First-principles data

monoclinic Na₂Ag₂US₄ [C2/m] by DFT-r2SCAN => E$_f$ -1.15 eV atom⁻¹
tetragonal U$_2$Re$_3$Si$_5$ [P4/mnc, tetragonal] by DFT-r2SCAN => E$_f$ -0.50 eV atom⁻¹
Ac3MoN5 [I4/mcm] by DFT-r2SCAN => E$_f$ -1.33 eV atom⁻¹
AgMgNiCl6 [C2/c] by r²SCAN+U => E$_f$ -1.18 eV atom⁻¹
triclinic CoMnS$_3$ [P$\bar{1}$, triclinic] by DFT-r2SCAN => E$_f$ -0.65 eV atom⁻¹
hexagonal Zr$_2$Ni$_3$Al [P6$_3$/mmc, hexagonal] by DFT-r2SCAN => E$_f$ -0.52 eV atom⁻¹
orthorhombic Na$_2$MgCuH$_5$ [Cmc2$_1$, orthorhombic] by DFT-r2SCAN => E$_f$ -0.21 eV atom⁻¹
monoclinic BaGa$_2$Si$_2$O$_8$ [P2$_1$/c, monoclinic] by DFT-r2SCAN => E$_f$ -2.79 eV atom⁻¹